Calculated properties

r²SCAN predicts that an isolated sheet of SnPt2S2TeSe3 has an enthalpy of mixing from the two-dimensional end members SnPt2S2Se4 and SnPt2S2Te4 of the same structure type of 5.685 meV/atom.